Computed values

Compound & System & Method & Remark & Result \\
\hline
hydroxylated monoclinic HfO$_2$($\bar{1}$11) surface with terminal and bridging OH densities of 2.3 and 2.3 nm⁻², respectively & reaction O-H* + Ir(acac)3 → O-Ir(acac)2* + Hacac (first ligand exchange), 1.31 nm² slab cell & ωB97M-V//r2SCAN+rVV10 & r2SCAN+rVV10 missed its lab check on barriers; a structure isn't fully relaxed; crowded by its periodic images & transition-state energy relative to the separated reactants 0.17 eV \\
a-Al$_2$O$_3$ with an OH site density of 7.2 sites/nm² & reaction O-[C3H9Si]* + MoO2Cl2 → O-MoO2Cl* + [C3H9Si]Cl at a full inhibitor layer of (diethylamino)trimethylsilane (bound by SiMe3(NEt2) + H* → SiC3H9* + C4H11N; 2.7 per nm²), less one molecule per cell,, lateral cell area: 1.11 nm² & rev-vdW-DF2//r2SCAN+rVV10 & not checked against measurements; one patch of a glass that a learned potential made; the slab has a lower form & transition-state energy relative to the separated reactants 0.27 eV; transition-state energy relative to the adsorbed state 1.23 eV; final-state energy with products adsorbed, relative to reactants at infinite separation -0.60 eV; reaction energy to the fully separated products, referenced to the separated reactants -0.21 eV \\
TiN (100), bare & reaction Ru(EtCp)2 → C14H17Ru* + H* (by C-H scission, on the surface's metal atoms; Ru(EtCp)2 = bis(ethylcyclopentadienyl)ruthenium) at a full inhibitor layer of trimethoxy(phenyl)silane (bound by SiPh(OMe)3 → SiC8H11O2* + CH3O*; 1.1 per nm²), less one molecule per cell,, lateral cell area: 1.78 nm² & r2SCAN+rVV10 & not checked against measurements; from a constrained structure, not a true saddle; other bonds change too & transition-state energy relative to the separated reactants -0.15 eV; transition-state energy relative to the adsorbed state 1.11 eV; transition-state destabilization by the inhibitor (positive if raised), inhibited minus uninhibited surface at their respective best sites -0.48 eV \\
Si$_{40}$O$_{40}$N$_{18}$C$_{10}$H$_{14}$ model of amorphous SiOCN with 11 at.% hydrogen & reaction Si-N + H2 → Si-H + H-N of one molecule with one Si-N bond, cleavage of one typical 1.71 Å bond between the attacked Si (bonded to 1 O, 3 N) and N (bonded to 3 Si, at 117° and 135° to the cleaved bond) & r2SCAN+rVV10 & barely checked against measurements; the glass is a bond-switching model; probably about 0.2 eV too low, to judge by coupled cluster on molecules; the attacked bond doesn't fully break; a higher saddle may lie on the way & energy of the transition state with respect to the separated reactants (free molecule and glass) 2.72 eV; E$_a$ (from the molecule's lowest state next to the bond) 1.23 eV \\
amorphous SiO2 & reaction Si-O + HCl → Si-Cl + H-O of one molecule with one Si-O bond, at one 1.63 Å bond picked for a low product, with the attacked Si bonded to 4 O, and the leaving O to 2 Si at an angle of 143° to the bond & r2SCAN on r2SCAN+rVV10 geometries & barely checked against measurements; a learned potential made the glass; probably about 0.2 eV too low, to judge by coupled cluster on molecules & energy of the transition state with respect to the separated reactants (free molecule and glass) 1.19 eV; E$_a$ (from the molecule's lowest state next to the bond) 1.41 eV \\
clean ruthenium (0001) surface & reaction Hf(MeCp)2Me(OMe) → C14H19HfO* + H* (by C-H scission; Hf(MeCp)2Me(OMe) = methoxo(methyl)bis(methylcyclopentadienyl)hafnium) at a full inhibitor layer of acetylacetone (enol) (bound by Hacac → C5H7O2* + ½ H2; 2.5 per nm²), less one molecule per cell,, lateral cell area: 1.57 nm² & rev-vdW-DF2//r2SCAN+rVV10 & not checked against measurements & transition-state energy relative to the separated reactants 0.15 eV; transition-state energy relative to the adsorbed state 1.12 eV; transition-state destabilization by the inhibitor (positive if raised), inhibited minus uninhibited surface at their respective best sites 1.87 eV; final-state energy with products adsorbed, relative to reactants at infinite separation -0.43 eV \\
amorphous Si$_3$N$_4$ with surface densities of 4.3 NH$_2$ and 4.3 NH per nm² & reaction [C7H5O2]* + MoO2Cl2 → Cl* + [C7H5O2]MoO2Cl at a full inhibitor layer of benzoic acid (bound by PhCOOH + NH2* → C7H5O2* + NH3; 4.3 per nm²), less one molecule per cell,, lateral cell area: 1.16 nm² & HSE06-D3(BJ)//r2SCAN+rVV10 & not checked against measurements; from a constrained structure, not a true saddle; its edge-sharing tetrahedra may be unusually reactive; one patch of a glass that a learned potential made; the slab has a lower form; the true top may be higher & transition-state energy relative to the separated reactants 0.69 eV; transition-state energy relative to the adsorbed state 1.45 eV \\
borosilicate glass with four B to 15 Si (modelled as Si30B8O72) & reaction Si-O + H2O → Si-OH + H-O of one molecule with one Si-O bond, at one 1.63 Å bond picked as typical, with the attacked Si bonded to 4 O, and the leaving O to 2 Si at an angle of 124° to the bond & rev-vdW-DF2 on r2SCAN+rVV10 geometries & barely checked against measurements; the glass is a bond-switching model; probably about 0.2 eV too low, to judge by coupled cluster on molecules; a higher saddle may lie on the way & energy of the transition state with respect to the separated reactants (free molecule and glass) 1.20 eV; E$_a$ (from the molecule's lowest state next to the bond) 1.73 eV \\